DFT results

| crystal | symmetry | case | method | remark | result | measured |
|---|---|---|---|---|---|---|
| AlBSb2 | R3m | +0.75% biaxial strain in the (0001) plane | DFT-PBEsol | - | N(E) within ~0.2 eV of EF 0.059 states/eV per atom; E_strained − E_unstrained 0.996 meV atom⁻¹; average in-plane stress (σxx + σyy)/2 (tensile > 0) 0.963 GPa | - |
| rhombohedral GaCo4Ge3 | R3, #146 | - | DFT (LDA) | - | calculated Eg 0.0 eV | - |
| TiHfSe2Te2 | - | two-dimensional crystal | DFT-PBE | doubtful | N(E) within ~0.2 eV of EF 0.281 states/eV per atom | - |
| rhombohedral MgSrSe2 | R-3m, #166 | +1.5% biaxial strain in the (0001) plane, other dimensions held | PBEsol+D3 | without LO-TO splitting | highest-frequency Γ mode without LO–TO splitting 254 cm^-1 | - |
| ZrTiO4 | C2/m | - | DFT-PBE | - | lattice constant a 10.99 Å; unit-cell parameter b 3.918 Å; c-axis length 7.833 Å; density 4.286 g/cm3; average nearest-neighbor distance ⟨dNN⟩ 1.981 Å; angle β between the conventional lattice vectors a and c 111.0 deg | ZrTiO4 (orthorhombic, Pbcn): density = 5.15 g/cm³ (theoretical density from unit cell) |
| tetragonal SnZnAu2Se4 | I-42m, #121 | - | DFT (r2SCAN) | - | E_form -0.3 eV per atom | - |
| monoclinic HfSc6MgO12 | C2, #5 | - | DFT-PBE | - | lattice constant a 11.71 Å; unit-cell parameter b 9.160 Å; c-axis length 5.802 Å; density 3.888 g/cm3; average nearest-neighbor distance ⟨dNN⟩ 1.995 Å; angle β between the conventional lattice vectors a and c 114.2 deg | - |
| MgSn3 | P63/mmc | - | PBE+D3 | - | atomic volume 26 Å3/atom | - |
| monoclinic V3Sr2O9 | Cc, #9 | - | PBE+U | - | net magnetization 0.1 μB/atom | - |
| orthorhombic ZnHgSeTe | Amm2, #38 | - | DFT-PBEsol | - | lattice constant a 5.347 Å; unit-cell parameter b 5.652 Å; c-axis length 6.579 Å; density 7.894 g/cm3; average nearest-neighbor distance ⟨dNN⟩ 2.597 Å | - |
| cubic Si3As4 | P-43m, #215 | on the lattice of Ge3As4 | DFT (LDA) | - | second-order elastic constant C44 41.31 GPa; ν_VRH 0.207; longitudinal acoustic velocity (polycrystalline average) 4.872 km s⁻¹; transverse wave speed cT in a polycrystalline solid 2.963 km s⁻¹; Debye temperature from elastic constants 342.8 K | - |
| Ba2ZrHfO6 | P4/mmm | - | SevenNet-0 (machine-learned potential) | - | atomic volume 15 Å3/atom | - |
| trigonal HfTe2 (hafnium(IV) telluride) | P-3m1, #164 | - | PBE+D3(BJ) | - | E_form -0.8 eV per atom | - |
| monoclinic In7P5As2 | C2, #5 | C2 order with 48% unlike pairs | DFT (r2SCAN) | - | me* 0.05 m_e | - |
| elpasolite Cs2LiYCl6 | Fm-3m | -1% uniaxial strain along [110] | GLLB-SC | doubtful | direction-averaged hole mass mh (harmonic mean) 1.839 m_e | - |
| rhombohedral ZrFe2PbO6 | R3, #146 | - | HSE03 | - | net magnetization 0.0 μB/atom | - |
| tetragonal AgNaSe | P4/nmm, #129 | +1.5% biaxial strain in the (001) plane | PBE+D3(BJ) | - | atomic volume 21 Å3/atom | - |
| NaBiS2 | R-3m | +0.75% biaxial strain in the (0001) plane | DFT-PBEsol | - | lattice constant a 4.042 Å; c-axis length 20.03 Å; density 5.203 g/cm3; average nearest-neighbor distance ⟨dNN⟩ 2.848 Å; shortest Na nearest-neighbour distance 2.915 Å; longest Na–neighbour distance in the first coordination sphere 2.915 Å | - |
| orthorhombic Ga2B2N3As | Pmm2, #25 | at 4 GPa | GLLB-SC | doubtful | direction-averaged hole mass mh (harmonic mean) 0.405 m_e | - |
| cubic HfNiF6 | Fm-3m, #225 | - | DFT-PBE | - | atomic volume 16 Å3/atom | - |
| trigonal InSb2AlN4 | P3m1, #156 | - | DFT-PBEsol | - | N(E) within ~0.2 eV of EF 0.412 states/eV per atom | - |
| tetragonal TiZrHf2O8 | I-42m, #121 | -1.6% uniaxial strain along [100] | DFT-PBE | - | atomic volume 11 Å3/atom | - |
| cubic NiSrK2N6O12 | Fm-3, #202 | - | DFT-PBEsol | - | net magnetization 0.1 μB/atom | - |
| monoclinic Ti3SiO8 | C2/m, #12 | - | GW (G₀W₀@PBE) | - | calculated Eg (direct) 2.819 eV | - |